Calculations on substitutional Se on the P site in orthorhombic Ba$_{2}$In$_{5}$P$_{5}$ [No. 62] (4c site (0.38, 0.25, 0.51)) with DFT-HSE06 yield a transition level above valence band (+1/0) of 0.84 eV and a transition level below conduction band (+1/0) of 0.02 eV.
Calculations on interstitial Sn ($\mathrm{Sn_{i}}$) diffusion in GaAs (neutral charge state) with DFT-HSE06 (remark: The lowest form's or the saddle's largest moves, in the smaller cell and then in HSE06, add up to over 0.8 Å, so HSE06's value is less sure) yield a migration barrier (in all three dimensions) of 0.76 eV.
With DFT-HSE06, we obtain for the (001) surface of RbZn4(BO3)3 [P2/c] (ending in half a plane of RbBO over O, from the bulk band edges) an electron affinity of 1.62 eV.
Calculations on substitutional F on the O site in monoclinic Zn$_{2}$As$_{2}$O$_{7}$ [No. 15] (at (0.05, 0.35, 0.44), Wyckoff 8f, defect E$_{form}$ minimized over allowed chemical potentials) with r2SCAN with HSE06 band edges yield a formation energy with Fermi level in mid gap of 0.64 eV.
With DFT-r2SCAN, we obtain for the (001) surface of Ba2Rh2In3 [C2/m] (ending in Rh over Ba and, on the other side, ending in In over Rh) a mean surface energy of 0.79 J/m² and a mean tensile surface stress averaged over directions of 0.3 N/m.
With r2SCAN+U on a learned potential's paths, we obtain for Sr vacancy diffusion in monoclinic Sr$_{2}$FeWO$_{6}$ (ion charge: 2, path: the easiest that leads in all three directions) a migration barrier in all three directions of 2.76 eV.
With DFT-r2SCAN, we obtain for the (101) surface of tetragonal Ti$_{3}$Cu$_{4}$ [No. 139] (top layer a half-occupied layer of Ti, then Cu and Ti) a surface energy of 2.31 J/m2.
With r2SCAN+rVV10, we obtain for the (010) surface of orthorhombic Ca$_{3}$Au$_{2}$Bi$_{2}$ [No. 65] (top layer a half-occupied layer of Ca, then Bi) a work function of 2.34 eV.
With DFT-HSE06, we obtain for Zn on Cu's site next to Zn on Cu's site in Cu2O [Pn-3m] (remark: the host may rearrange around Zn_Cu–Zn_Cu(-1)) a binding energy (positive if they attract) (Fermi level at the conduction band's bottom) of 0.99 eV.
With r2SCAN+rVV10 with HSE06 band edges, we obtain for O on As's site in Sr2MgAs2 [Cmc21] (site 4a at 0 0.17 0.73) an emission width at 300 K (hole capture at charge 0) of 0.37 eV.
With DFT-r2SCAN, we obtain for the (10-10) surface of hexagonal NbC [No. 194] (top layer 0.5 Nb (out of NbC), then C (out of NbC), Nb (out of NbC), Nb$_{0.5}$C (out of NbC) and NbC) a surface energy of 2.15 J/m2. Measurements on NbC (Fm-3m) find a mean surface energy of 2.35 J/m².
With DFT-HSE06, we obtain for the (0001) surface of rhombohedral CoPtF$_{6}$ [No. 148] (top layer a half-occupied layer of Co, then 3 F, from the bulk band edges) an ionization energy of 10.00 eV.
Calculations on the (01-12) surface of rhombohedral Y$_{8}$Si$_{3}$AsTe$_{4}$ [No. 166] (top layer 2 Y, then SiAsTe$_{2}$) with r2SCAN+rVV10 yield a work function of 3.50 eV.
Calculations on the (10-12) surface of CaMg2N2 [P-3m1] (ending in half a plane of Ca over Mg) with DFT-r2SCAN yield a surface energy of 1.25 J/m2.
Calculations on Fe on Zn's site in Cd2ZnSe2S [Cmc21] with r2SCAN+rVV10 with HSE06 band edges yield a unpaired electrons (charge +1) of 5 and a unpaired electrons (charge 0) of 4.
With r2SCAN with HSE06 band edges, we obtain for substitutional Ce on the Hf site in m-HfO$_{2}$ a unpaired electrons (charge 0) of 0.00 and a unpaired electrons (charge -1) of 1.